First-principles data

With r2SCAN meta-GGA, we obtain for an O atom (bonded to 1 Ga and 2 Zn at 1.84 to 1.97 Å) in amorphous InGaZnO4 (cooled at 270 K/ps) (defect-free, quenched sample 2) (remark: such values missed their lab check; a learned potential made the glass; the sign means little, as η is near 1) a ¹⁷O quadrupolar coupling constant C_Q of 3.52 MHz and an asymmetry ηQ of the quadrupole coupling tensor of 0.92.